Computed values

interstitial C at the asymmetric 35.4° grain boundary (1 -4 1)/(-11 -4 5) (Σ27) in fcc Cu (site ranked 10 of 65 from the most stable by a learned potential, 1.23 solute atoms per nm²) was studied in r²SCAN (remark: not checked against measurements), where its impurity segregation energy from the most stable site in the copper bulk (negative if the impurity is bound) equals -0.79 eV.
Within r2SCAN+rVV10, an N atom (bonded to 2 C and Hf; one of 2 alike) of intact adsorbed Hf(NEtMe)4 on bare, unpassivated (-111) surface of the monoclinic polymorph of ZrO2 (coverage 0.75 per nm²) is found to have a N-C bond length (min) of 1.45 Å, a longest N–C bond length of 1.46 Å, a bonded N–Hf distance of 2.09 Å and a height relative to the topmost heavy atom of the surface before adsorption of 2.7 Å.
Within LDA, iron-doped Hf0.5Zr0.5O2 in the polar Pca2_1 phase, Fe on 6.25% of cation sites with compensating V_O on 1.56% of O sites (stress-free, one quasi-random Hf15Zr15Fe2O63 cell, single domain, axis 1 the long one and 3 along the polarization as counted from fluorite) (remark: not checked against measurements) is found to have a piezoelectric tensor component e33 of -1.91 C/m², a piezoelectric tensor component e31 of -1.90 C/m², a piezoelectric tensor component e32 of -1.89 C/m², a piezoelectric tensor component e15 of -0.27 C/m² and a piezoelectric tensor component e24 of 0.70 C/m².
Within r²SCAN, an O atom (bonded to 2 In and 1 Ga; 3.10 Å from the defect) at an O vacancy holding two H (charge 0; as two H on metals; the missing O was bonded to 3 Ga; nearest metals Ga at 1.6 Å, Ga at 2.1 Å, Ga at 2.8 Å, Ga at 2.9 Å and Zn at 3.3 Å) in amorphous InGaZnO4 (cooled at 3 K/ps) (remark: such values missed their lab check; a learned potential made the glass; includes a lasting rearrangement of the glass) is found to have a ¹⁷O quadrupolar coupling constant C_Q of -5.31 MHz and an asymmetry η_Q of the quadrupole coupling tensor of 0.59.